[PBEsol] CuPtZr₂, film with its surfaces parallel to the (110) planes, ~9 Å thick: average DOS within approximately ±0.2 eV of the Fermi level = 1.004 states/eV per atom
[LDA] ordered WS₁.₇₅Se₀.₂₅ (space group P3m1), Sb_Se, 1/4 substitution (remark: doubtful: the moment doesn't fit the electron count, so bands are partly filled on this k-mesh): total spin moment per cell = 0.509 Bohr magnetons, maximum local spin moment = 0.103 Bohr magnetons
[SCAN] Li2F (space group P-3m1): average DOS within approximately ±0.4 eV of the Fermi level = 0.120 states/eV per atom
[MACE-MPA-0 (machine-learned potential)] Ge₇Si₅ (space group R3): G_VRH = 46.68 GPa, Young's modulus (Voigt–Reuss–Hill average) = 117.3 GPa, elastic stiffness coefficient c11 = 143.4 GPa, elastic stiffness coefficient c12 = 53.41 GPa, elastic stiffness coefficient c13 = 39.29 GPa, elastic stiffness coefficient c33 = 174.0 GPa
[MACE-MPA-0 (machine-learned potential)] LaAgOS (lanthanum silver oxysulfide) (space group P4/nmm), (1 0 0) face, 16.4 Å thick film: surface energy σ = 0.8 J m⁻²
[r2SCAN] Nb₃TaPN₃ (space group Pm): mass density = 9.129 g/cc, mean distance to the closest neighbouring atom = 2.277 Å, lattice parameter along the a axis = 5.299 Å, length of lattice vector b = 3.051 Å, unit-cell parameter c = 5.992 Å, lattice angle β of the conventional cell = 90.06 degrees
[PBE] CoIr₂ (space group Immm), (1 0 0) face, 4.0 Å thick film: average DOS within approximately ±0.2 eV of the Fermi level = 1.606 states/eV per atom, DOS spin polarization near EF = 6.82 %, maximum local spin moment = 1.722 Bohr magnetons
[PBE] ZnYNaN₂ (space group I4mm), Sb_Zn, 1/5 substitution: lattice parameter along the a axis = 3.559 Å, unit-cell parameter c = 12.50 Å, average bond length at the dopant site (2 nearest neighbors) = 2.043 Å, change in cell volume per atom = 2.282 %
[PBEsol] Ru₃Nb (space group P4/mmm), Cu_Ru (site 2 of 2), biaxial ε∥ = -1.6% on (001), doping level 1/24: substitution energy = 0.1 eV
[PBEsol+D3] CsCdBr3 (space group P63/mmc), In substituting for Cd, 1 in 6: total spin moment per cell = 1 Bohr magnetons, maximum local spin moment = 0.368 Bohr magnetons
[PBEsol] AlZr₂ (space group I4/mcm), V_Al⁰, (001) biaxial strain ε = -0.8%, 24-atom cell, Zr-rich limit: formation energy E_f = 1.3 eV
[PBE] TaScB₂ (space group Pmn2₁), (1 0 0) face, 9.4 Å thick film: average DOS within approximately ±0.2 eV of the Fermi level = 0.541 states/eV per atom
[r2SCAN] PdZnAl4 (space group I422): average DOS within approximately ±0.2 eV of the Fermi level = 0.342 states/eV per atom
[PBE] W3MoO12 (space group P4), N substituting for O (site 6 of 6), 4.17% N: total spin moment per cell = 1 Bohr magnetons, maximum local spin moment = 0.695 Bohr magnetons
[HSE06] GeSb₂Te₄ (GST124) (space group R3m), 2D sheet, layer count 2 (remark: doubtful: the gap is so narrow that the bands may be crossed or inverted): theoretical minimum direct band gap = 0.134 eV
[revTPSS] GeSb2Se4 (space group R3m) (remark: doubtful: it includes the strain energy of another functional's geometry): formation energy = -0.2 eV per atom